At the DFT-PBEsol level, Sr2AlTaO6 in P4/mmm shows a θD from elastic constants of 609.0 K.
According to DFT-PBEsol, rhombohedral Rb2AuCl in R3m, #160 has a θD from elastic constants of 112.6 K.
According to HISS, orthorhombic Al2Ga2P2BiSb in Pmm2, #25 has a θD from elastic constants of 336.8 K.
At the DFT-PBEsol level, TaSi2CGe2 in Imm2 shows a θD from elastic constants of 296.9 K.